orthorhombic SeO2 in No. 26 by rev-vdW-DF2 (remark: doubtful: it relaxed to a cell whose proportions differ from the given one's by over 8%) => hole mass (harmonic mean over directions) 2.689 m_e, median energy of the optical transitions 6.246 eV
monoclinic LaLuO3 in No. 13 by HSE06 (remark: doubtful) => hole mass (harmonic mean over directions) 1.163 m_e
half-Heusler TiPdGe by LDA => hole mass (harmonic mean over directions) 0.843 m_e
bromoform (CHBr3) in No. 173 by rVV10 (remark: doubtful) => hole mass (harmonic mean over directions) 1.204 m_e
thortveitite-type Mg2As2O7 by LDA (remark: doubtful) => hole mass (harmonic mean over directions) 1.320 m_e
trigonal MgCdZn4Te6 in No. 156 by TASK => hole mass (harmonic mean over directions) 0.401 m_e
monoclinic Cd2SnO4 in No. 12 by r2SCAN => hole mass (harmonic mean over directions) 1.604 m_e
C6H10Br2HgN2S4 in P-1, at 1.5 GPa by rVV10 => hole mass (harmonic mean over directions) 2.485 m_e
ZrHfSnS6 in P3m1 by LDA => hole mass (harmonic mean over directions) 0.780 m_e
orthorhombic VGeO4 in No. 59 by HSE06 => hole mass (harmonic mean over directions) 1.451 m_e, largest spin moment on one atom 0.880 μB
triclinic C22H15Br2O6P in No. 1 by HSE06+D3(BJ) (remark: doubtful) => hole mass (harmonic mean over directions) 3.175 m_e
rhombohedral BaZnGe2O6 in No. 148, in the SrZnGe2O6 lattice by PBEsol => hole mass (harmonic mean over directions) 1.769 m_e, shear modulus (Hill average) 54.31 GPa, Young's modulus (Hill average) 144.7 GPa, elastic constant C11 273.5 GPa, elastic constant C12 104.3 GPa